First-principles data

ωB97M-V//ωB97X-D3(BJ) run on gas-phase fragmentation [Ru(PH₃)]⁺ → Ru⁺ + PH₃ (remark: not checked against measurements; an atom's spin-orbit lowering may be too small) finished: D(0 K) = 1.88 eV
GGA-PBEsol run on monoclinic (P21/c) HfO2 with Al on 6.25% of the cation sites and compensating vacancies on 1.56% of the O sites, with the dopants filling adjacent cation planes in turn, normal to the polar phase's b axis, stress-free, Hf30Al2O63 cell (remark: not checked against measurements) finished: shortest axis of the pseudocubic unit cell = 5.082 Å, second-longest pseudocubic lattice parameter = 5.149 Å, longest pseudocubic axis = 5.274 Å
r2SCAN ΔSCF on r2SCAN+rVV10 geometries run on InGaZnO₄ (amorphous, bare surface), surface Zn atom (bonded to 3 O, and to Cl of the adsorbate; 1.5 Å below the adsorbate-free surface's top heavy atom; one of 2 alike) beside reacted SiMe3Cl (split into C3H9Si (on O) and Cl (on Zn)), surface concentration Γ = 0.86 nm⁻² (remark: its lab check passed, but had no case like this; one small patch, and a learned potential made the glass; its calibration, in a metal, may not carry over; other products may be lower) finished: Zn 2p3/2 binding energy (referenced to the vacuum level of the adsorbate-free surface, calibrated to one measured line) = 1027.47 eV
rev-vdW-DF2 run on CH₃C(O)O(ads) → CH₂C(O)O(ads) + H(ads) on the Ir(111) surface (remark: not checked against measurements) finished: ΔE_rxn (species adsorbed separately) = 0.40 eV
r²SCAN run on In-Ga-Zn oxide (amorphous, 1:1:2 metal atomic ratio), O atom (bonded to 1 In, 1 Ga and 2 Zn; 3.65 Å from the defect) at an O vacancy holding one H (charge +1; as H on metal; the missing O was bonded to 1 In and 2 Zn; nearest metals Zn at 1.8 Å, Zn at 1.9 Å, In at 2.8 Å, Zn at 2.8 Å and Zn at 3.3 Å) (remark: not checked against measurements; a learned potential made the glass; without the cell's charged background, about 0.2 eV higher per unit of positive charge; with the core hole its sign may differ) finished: initial-state O 1s core-level binding energy shift relative to the O average in the defect-free film = 0.02 eV, ΔEB(O 1s, initial state) with respect to the same site in the defect-free cell = -0.06 eV
GGA-PBEsol run on H substituting for O in a stack of amorphous Al₂O₃ sandwiched between TiN(001) electrodes, with 5.2 nm⁻² of excess O, interface 1, 1.8 Å from the electrode's outermost plane, site bonded to 2 Al and 1 Ti, 8.6×10¹³ /cm² (remark: one site in one model) finished: electrons donated by the defect to the electrode (Bader) = 0.40, Bader effective charge of the H atom (negative = electrons gained) = -0.70 e
transition-state theory on r2SCAN+rVV10 run on hydroxylated monoclinic ZrO2(-111), with 4.5 bridging OH per nm², reaction [C5H7O2]* + Ru(tmm)(CO)3 → [C5H7O2]Ru(tmm)(CO)2* + CO (Ru(tmm)(CO)3 = tricarbonyl(trimethylenemethane)ruthenium) at a full inhibitor layer of acetylacetone (enol) (bound by Hacac + OH* → C5H7O2* + H2O; 3.0 per nm²), 1.33 nm² cell, gas at 10 Pa (remark: not checked against measurements; from a constrained structure, not a true saddle; with estimated vibrations) finished: log10 of the frequency factor for reaction of the adsorbed molecule in s⁻¹ at 250 °C = 13.2, log10 of the first-order rate constant for reaction of the adsorbed species, in s⁻¹, at 250 °C = -34.7
r2SCAN+rVV10 run on a 3-atom Ti cluster on α-cristobalite SiO2(101) with 4.9 F per nm², lowest heaped or upright form finished: d_min(Ti-Ti) in the cluster = 2.26 Å, shortest distance to a surface F atom = 2.02 Å, sum of the Bader charges of the cluster atoms = 1.49 e, Hirshfeld net spin population N↑ − N↓ of the cluster = 3.8 Bohr magnetons, adhesion energy of the cluster to the support, without cluster relaxation energy (positive = attractive) = 2.73 eV
ωB97M-V without VV10//ωB97X-D3(BJ) run on gaseous ZnH(SiH3), name: hydrido(silyl)zinc (remark: not checked against measurements) finished: electronic contribution to the mean static polarizability = 8.98 Å^3
RPBE run on B2 ZnAu (space group Pm-3m, no. 221) (remark: not checked against measurements; the lattice has imaginary phonons at 295 K in one or more functionals) finished: product of bulk resistivity and electron mean free path, ρ₀λ, for constant mean free path = 8.49 ×10⁻¹⁶ Ω m²
PBE0-D3(BJ) run on the gas-phase reaction BBr2 → BBr + Br (remark: not checked against measurements) finished: bond dissociation enthalpy at 298 K = 300.1 kJ mol⁻¹, ΔS_rxn at 298 K and 1 bar = 107 J/(mol K)
B3LYP-D4/C-PCM with 12 explicit outer waters run on aqueous [Cr(OH)3(H2O)3], octahedral, quartet finished: ⟨r(Cr–OOH)⟩ = 1.950 Å, mean Cr–O(water) bond distance = 2.078 Å, mean H-bond count with outer waters (solute as donor) = 8, average number of hydrogen bonds accepted from outer-sphere water molecules = 6.7
ωB97M-V/C-PCM//B3LYP-D4 run on the aqueous cleavage of the Hf-O bond of Hf(OH)3-OZr(OH)3 (a cluster model of doped or mixed HfO2) by F⁻, 3 further explicit waters, etchant at 1 mol/L, an alternative to the lowest path found, a path on which the metal first binds the new group (remark: this method missed its lab check; the metal has fewer neighbors than in many solids, so may react far more easily than its film; the metal may hold too few waters; ωB97M-V's barriers on metals are below measured ones; forms with a further bridge, which can be much lower, were left out) finished: overall free-energy barrier ΔG‡ (25 °C, largest climb from the reactants or any earlier minimum) = 72.3 kJ mol⁻¹
r²SCAN run on In-Ga-Zn oxide (amorphous, 1:2:1 metal atomic ratio), Ga atom (neighbours O at 1.81, 1.82 and 1.90 Å; H at 1.61 Å; nearest metal Zn at 2.77 Å; 1.61 Å from the defect) at an O vacancy holding one H (charge +1; as H on metal; the missing O was bonded to 1 In, 2 Ga and 1 Zn; nearest metals Ga at 1.8 Å, Ga at 2.1 Å, In at 2.2 Å, Zn at 2.4 Å and Zn at 3.6 Å) (remark: not checked against measurements; a learned potential made the glass; without the cell's charged background, about 0.2 eV higher per unit of positive charge; with the core hole its sign may differ) finished: initial-state Ga 1s core-level binding energy shift relative to the Ga average in the defect-free film = 0.26 eV, ΔEB(Ga 1s, initial state) with respect to the same site in the defect-free cell = 0.33 eV
r2SCAN-D4//ωB97X-D3(BJ) run on gaseous Ta(NH2), name: amidotantalum (remark: not checked against measurements; a ground state's spin is unsure) finished: IE_ad = 6.78 eV
r2SCAN+rVV10 run on Si(111) covered by 1 ML H (one per top Si atom), etch step (*Si)GeCl3 + Cl(g) → *Si• + GeCl4(g) (Cl• breaking the last Ge-Si back bond, from the Ge side), 1.15 nm² slab cell (remark: not checked against measurements; without the halogen atom's spin-orbit coupling) finished: adsorption energy of the reactant in the initial state, negative when bound = -0.31 eV, energy of reaction between the separated reactants and the separated products = -0.94 eV
RPBE on rescaled r2SCAN geometries run on ScAl₃ (space group Pm-3m, no. 221), free-standing (100) slab, 0.61 nm thick,, 3 atomic layers thick, Al-terminated top and bottom, top side covered with 6 ordered H adatoms per nm², current in the [011] direction at 300 K (remark: not checked against measurements) finished: ballistic conductance normalised to width = 5.30 G₀/nm, specific ballistic conductance Gb/A = 0.662 ×10¹⁵ S/m², ballistic conductance per area normalized to the bulk value = 1.18, ratio of electrical conductivity to that of the bulk for a common constant relaxation time = 0.990, ballistic conductance normalized to the clean-film value in the same crystallographic direction = 0.926
r2SCAN+rVV10 run on pristine Ru(0001), reaction [C5H7O2]* + Ru(PhEt)(Et-chd) → [C5H7O2]Ru(PhEt)* + Et-chd (Ru(PhEt)(Et-chd) = (1-ethyl-1,4-cyclohexadiene)(ethylbenzene)ruthenium) at a full inhibitor layer of acetylacetone (enol) (bound by Hacac → C5H7O2* + ½ H2; 2.5 per nm²), in-plane cell area 1.57 nm² (remark: not checked against measurements) finished: E(separated products) − E(separated reactants) = 1.09 eV
r2SCAN-D4/SMD//B3LYP-D4 run on the aqueous cleavage of the Si-C bond of Si(CH2SiH3)(OH)2-CH2SiH3 (a cluster model of SiC or SiCO) by acid hydrolysis with H3O⁺, 3 further explicit waters, etchant at 1 mol/L, direct path with no adduct (remark: this method missed its lab check; a lower path may exist; probably too high, as the hydronium must stay beside the bond) finished: overall free-energy barrier ΔG‡ (25 °C, largest climb from the reactants or any earlier minimum) = 148.1 kJ mol⁻¹, decadic logarithm of the Eyring–Polanyi rate per bond in s⁻¹ at 25 °C with etchant at 1 mol dm⁻³ = -13.2
PBEsol + dilute-defect thermodynamics run on RhSi (space group Pnma), 0.2 at.% excess Si (remark: the same calculation in r2SCAN missed its lab check on diffusion in compounds) finished: effective activation energy for diffusion via Si vacancies along the b axis at 300 °C (formation + migration) = 4.64 eV, Ea^eff (Rh_i, b axis, 300 °C), formation + migration = 5.53 eV, Ea^eff (Si_i, b axis, 300 °C), formation + migration = 1.96 eV
CCSD(T)//ωB97X-D3(BJ) run on dissociative electron attachment to gas-phase NCl₃ giving NCl₂⁻ (a weakly bound complex of fragments) + Cl (remark: not checked against measurements) finished: thermochemical threshold at 0 K = -0.66 eV
transition-state theory on r2SCAN+rVV10 run on pristine Cu(111), reaction thiophene → C4H4S* (with its ring open), 0.88 nm² surface unit cell, gas-phase pressure of 10 Pa (remark: this method missed its lab check on sticking probabilities; the product can fall back, so it assumes a further step that takes 1 s) finished: log10 of net reaction events per site per second at 150 °C, disregarding competing reactions = -2.5, log10 of net reaction events per site per second at 250 °C, disregarding competing reactions = -4.6, log10 of net reaction events per site per second at 350 °C, disregarding competing reactions = -6.0, log10 of net reaction events per site per second at 450 °C, disregarding competing reactions = -7.0
ωB97X-D3(BJ) run on gaseous GeMe2Cl2⁺, doublet, cation of: dichlorodimethylgermane finished: maximum Hirshfeld spin population on a single CH3 ligand = 0.62, Hirshfeld atomic spin population of each Cl = 0.08
r2SCAN+rVV10 with HSE06 band edges run on zinc-blende InAs (space group F-43m), Mo on In's site (remark: a further charge may be stable; this method missed its lab check) finished: highest stable defect charge state = 1 e, lowest stable charge state q = 0.00 e